{"formula": "Zr₂Co₂SnTe", "sg": "#160", "case": "(011̄5) face, no spin", "xc": "r²SCAN+rVV10", "remark": "may be polar", "specific surface energy [J/m2]": 1.97}
{"formula": "HfZrNbAl", "sg": "#38", "case": "(001) face", "xc": "DFT-r2SCAN", "specific surface energy [J/m2]": 2.04}
{"formula": "La₅Zn₂O₂", "sg": "#46", "case": "(310) face", "xc": "r²SCAN+rVV10", "specific surface energy [J/m2]": 1.00}
{"formula": "CdZnP₄", "sg": "#5", "case": "(110) face", "xc": "DFT-r2SCAN", "specific surface energy [J/m2]": 0.48}